Simulation summary

formula	system	theory	remark	Cu 2p3/2 binding energy shift relative to the substrate peak [eV]
bare Cu2O(111)	surface Cu atom (bonded to O, and to O of the adsorbate; 0.6 Å below the adsorbate-free surface's top heavy atom) beside intact adsorbed MeOH, coverage 0.81 per nm²	PBEsol ΔSCF on r2SCAN+rVV10 geometries	its lab check passed, but had no case like this; another termination may be more stable; the surface is metastable, as it has a lower form; includes a rearrangement of the slab; less sure for a transition metal in a compound	0.28